DFT results

| Crystal | System | Theory | Remark | Quadrupole coupling C_Q of ¹⁷O [MHz] | Field-gradient asymmetry η |
|---|---|---|---|---|---|
| underdense amorphous InGaZnO4 of density 5.53 g/cm³ | O atom (neighbours Ga at 1.96 Å (which has 5 O), Zn at 1.96 Å (4 O), In at 2.17 Å (5 O), In at 2.22 Å (5 O); 2.54 Å from the defect) at interstitial H (charge -1; as H on metal; nearest metals In at 1.9 Å, In at 2.0 Å, Zn at 2.2 Å, Ga at 3.2 Å and Zn at 3.3 Å) | r²SCAN | such values missed their lab check; a learned potential made the glass; usually not the lowest form at this charge; the sign means little, as η is near 1 | 2.18 | 0.92 |